DFT results

Y2SnCl2 (#164)
functional: HSE06
calculated energy band gap: 0.00 eV

Rb2BaAs2 (#194)
functional: HSE06
calculated energy band gap: 0.76 eV

CaMgAsH (P3m1)
functional: PBE
calculated energy band gap: 1.39 eV

LiF (#223)
functional: DD-r²SCANH
calculated energy band gap: 13.56 eV
lab value: LiF (NaCl structure, Fm-3m): band gap = 13.6 eV

CsTlTe2 (#119)
functional: HSE06
calculated energy band gap: 0.73 eV

(S2IF2)(BF4) (#1)
functional: r²SCAN+D3
calculated energy band gap: 2.45 eV

KBa4Sb3O (#140)
functional: r2SCAN
calculated energy band gap: 1.31 eV

Rb3AlF6 (C2/m)
functional: r2SCAN
calculated energy band gap: 7.23 eV

KHfReO6 (#129)
functional: HSE06
calculated energy band gap: 2.33 eV

La10Pb3I4 (#157)
functional: r2SCAN
calculated energy band gap: 0.00 eV

SrPdIn (#62)
functional: r2SCAN
calculated energy band gap: 0.00 eV

Th2OsI2 (#166)
functional: HSE06+D3
calculated energy band gap: 0.00 eV

Sr2LuTaO6 (#148)
functional: r2SCAN
calculated energy band gap: 4.16 eV

HfSiO4 (#141)
functional: HSE06
calculated energy band gap: 7.24 eV
lab value: HfSiO4 (amorphous): band gap = 6.0 eV

K3OF (#161)
functional: HSE06
calculated energy band gap: 2.52 eV

HgTh2N2S2 (C2/m)
functional: HSE06
calculated energy band gap: 2.37 eV

Co8O(PO4)4Cl3 (#1)
functional: r²SCAN+U
calculated energy band gap: 1.47 eV

CsTaSe3 (#186)
functional: HSEsol
calculated energy band gap: 0.52 eV

TlYSe2 (#166)
functional: HSE06
calculated energy band gap: 1.75 eV

LiGaAsCl7 (P63mc)
functional: r²SCAN+D4
calculated energy band gap: 4.12 eV

PtSeS (#156)
functional: r2SCAN
calculated energy band gap: 0.83 eV

WC-type VN
functional: LDA
calculated energy band gap: 0.00 eV
lab value: VN (NaCl type, Fm-3m): band gap = 0 eV (a metal, no gap)

Rb2O (#62)
functional: an optimally tuned hybrid with spin-orbit coupling
calculated energy band gap: 4.02 eV

NaSr2TcO6 (P21/c)
functional: DD-r²SCANH with spin-orbit coupling
calculated energy band gap: 3.30 eV

GaI2Br (P21/c)
functional: HSE06
calculated energy band gap: 3.66 eV

Cs2BaGe4 (I4/mcm)
functional: HSE06
calculated energy band gap: 0.23 eV

BaRhPd4As3 (#63)
functional: PBE
calculated energy band gap: 0.00 eV

Nb3WO8 (#1)
functional: r2SCAN
calculated energy band gap: 0.00 eV

RhPtAg2Cd4 (P4/mmm)
functional: r2SCAN
calculated energy band gap: 0.00 eV

TiBr3 (#167)
functional: r²SCAN+rVV10
calculated energy band gap: 0.31 eV

KLa5Bi4Te2 (#164)
functional: HSE06
calculated energy band gap: 0.00 eV

BaMgTaN3 (#44)
functional: HSE06
calculated energy band gap: 1.93 eV